Computed values

YIr2 (Fd-3m), on the lattice of YAl2
functional: PBE
density of states within about 0.2 eV of the Fermi energy: 0.718 states/eV per atom

RhCd2 (P4/mmm)
functional: PBEsol
density of states within about 0.2 eV of the Fermi energy: 0.358 states/eV per atom
average Fermi velocity: 7.440 10⁵ m/s
modulus of rigidity (Hill average): 46.36 GPa
E_Hill: 121.1 GPa
elastic stiffness constant C11: 186.3 GPa
elastic stiffness constant C12: 31.44 GPa

AlTaSe4 (P2/m)
functional: PBE+D3(BJ)
density of states within about 0.2 eV of the Fermi energy: 0.229 states/eV per atom

shandite-type Co3In2S2, +1.5% shear strain between [0001] and [11-20]
functional: PBEsol
density of states within about 0.2 eV of the Fermi energy: 0.718 states/eV per atom
total energy per atom referenced to zero strain: 0.534 meV per atom
shearing stress (τ): 0.762 GPa